Simulation summary

When tetragonal Zr₃O₄S₂ (space group I4/mmm, no. 139) (temperature: 300) is calculated with Boltzmann equation in PET-MAD, on a structure that the potential relaxed and DFT didn't, the off-diagonal share of the lattice thermal conductivity at 300 K in an MLIP-based BTE calculation is 5.06 %, the Γ_4ph/Γ_total of heat-carrying modes (300 K, BTE, ML potential) is 4.4 %, the phonon mean free path at 50% cumulative lattice thermal conductivity at 300 K (BTE, machine-learning potential) is 15.9 nm, the 300 K lattice thermal conductivity (LTC) along a from the Peierls–Boltzmann equation using a machine-learned potential is 12.21 W/mK, the phononic thermal conductivity κph parallel to the crystallographic b axis at 300 K from the BTE with a machine learning potential (MLP) is 12.21 W/mK and the lattice thermal conductivity along [001] at 300 K obtained by solving the BTE with MLIP force constants is 5.42 W/mK.
We ran Boltzmann equation in PET-MAD, on a structure that the potential relaxed and DFT didn't on rhombohedral Al₂O₃ (aluminium oxide) (space group R3̄c, no. 167) (temperature: 300) and found that its off-diagonal share of the lattice thermal conductivity at 300 K in an MLIP-based BTE calculation is 2.32 %, its Γ_4ph/Γ_total of heat-carrying modes (300 K, BTE, ML potential) is 3.9 %, its phonon mean free path at 50% cumulative lattice thermal conductivity at 300 K (BTE, machine-learning potential) is 38.6 nm, its 300 K lattice thermal conductivity (LTC) along a from the Peierls–Boltzmann equation using a machine-learned potential is 29.85 W/mK, its phononic thermal conductivity κph parallel to the crystallographic b axis at 300 K from the BTE with a machine learning potential (MLP) is 29.85 W/mK and its lattice thermal conductivity along [001] at 300 K obtained by solving the BTE with MLIP force constants is 33.62 W/mK. Experiment gives it a thermal conductivity of 31.2 W/(m K) (corundum, in the basal plane, 298 K) and a thermal conductivity of 33 W/(m K) (α, corundum, single crystal, along c, undoped).
We ran Boltzmann equation in PET-MAD, on a structure that the potential relaxed and DFT didn't on rhombohedral GaGeTe (gallium germanium telluride) (space group R3̄m, no. 166) (temperature: 300, grain: 50) and found that its off-diagonal share of the lattice thermal conductivity at 300 K in an MLIP-based BTE calculation is 0.27 %, its Γ_4ph/Γ_total of heat-carrying modes (300 K, BTE, ML potential) is 7.6 %, its phonon mean free path at 50% cumulative lattice thermal conductivity at 300 K (BTE, machine-learning potential) is 140.3 nm, its 300 K lattice thermal conductivity (LTC) along a from the Peierls–Boltzmann equation using a machine-learned potential is 22.80 W/mK, its phononic thermal conductivity κph parallel to the crystallographic b axis at 300 K from the BTE with a machine learning potential (MLP) is 22.80 W/mK and its lattice thermal conductivity along [001] at 300 K obtained by solving the BTE with MLIP force constants is 2.49 W/mK.
When CuPdO2 (space group Pmmm) (temperature: 300) is calculated with Boltzmann equation in PET-MAD, on a structure that the potential relaxed and DFT didn't, the off-diagonal share of the lattice thermal conductivity at 300 K in an MLIP-based BTE calculation is 0.30 %, the Γ_4ph/Γ_total of heat-carrying modes (300 K, BTE, ML potential) is 8.0 %, the phonon mean free path at 50% cumulative lattice thermal conductivity at 300 K (BTE, machine-learning potential) is 73.1 nm, the 300 K lattice thermal conductivity (LTC) along a from the Peierls–Boltzmann equation using a machine-learned potential is 31.79 W/mK, the phononic thermal conductivity κph parallel to the crystallographic b axis at 300 K from the BTE with a machine learning potential (MLP) is 58.60 W/mK and the lattice thermal conductivity along [001] at 300 K obtained by solving the BTE with MLIP force constants is 34.77 W/mK.